Computed values

Formula	Functional	Remark	Desorption rate constant at 200 °C, log10(k/s⁻¹)	Desorption rate constant at 300 °C, log10(k/s⁻¹)	Desorption rate constant at 400 °C, log10(k/s⁻¹)
MoO2Cl/Mo(110)	detailed balance with unit sticking on rev-vdW-DF2	this method missed its lab check on binding energies; some starts fell apart, so it may be short-lived	-39.2	-29.1	-22.0
cyclo[CH(CH(CH3)2)CH2CH2CH(CH3)CH2CH2] adsorbed on Ru(10-11)	detailed balance with unit sticking on r2SCAN+rVV10//rev-vdW-DF2	the same calculation in rev-vdW-DF2 missed its lab check on binding energies	0.2	3.2	5.2